DFT-LDA predicts that polar orthorhombic (Pca21) HfO2 with Sr on 3.12% of the cation sites and compensating vacancies on 1.56% of the O sites ((111) film at +1% biaxial strain, one quasi-random Hf31SrO63 cell, uniform polarization reversal through the tetragonal structure) (remark: not checked against measurements; the tetragonal structure is distorted) has a switching barrier E$_{b}$ of 54.9 meV per formula unit, an energy of the polarization-reversed state with respect to the starting state, for a fixed dopant arrangement of 23.1 meV per formula unit and a half the switched polarization along c of 49.9 μC cm⁻².

r²SCAN+rVV10 gives w-AlN:Gd with Gd at 33.3% of cation sites (biaxially strained (-1%) (0001) film, single Al$_{32}$Gd$_{16}$N$_{48}$ SQS, coherent polarization reversal through the layered hexagonal phase) (remark: not checked against measurements) a switching barrier E$_{b}$ of 424.8 meV per formula unit and an energy of the polarization-reversed state with respect to the starting state, for a fixed dopant arrangement of 3.5 meV per formula unit.

HSE06 on r²SCAN+rVV10 geometries gives w-GaN:Sc with Sc at 16.7% of cation sites (biaxially strained (-3%) (0001) film, single Ga$_{40}$Sc$_{8}$N$_{48}$ SQS, coherent polarization reversal through the layered hexagonal phase) (remark: not checked against measurements) a switching barrier E$_{b}$ of 589.3 meV per formula unit.

DFT-LDA gives w-GaN:Dy with Dy at 25% of cation sites (σ = 0, Ga$_{36}$Dy$_{12}$N$_{48}$ SQS (one configuration), homogeneous P reversal, wurtzite → h-BN-like → inverted wurtzite) (remark: not checked against measurements) a switching barrier E$_{b}$ of 304.1 meV per formula unit, an energy of the polarization-reversed state with respect to the starting state, for a fixed dopant arrangement of 8.9 meV per formula unit and a half the switched polarization along c of 116.3 μC cm⁻².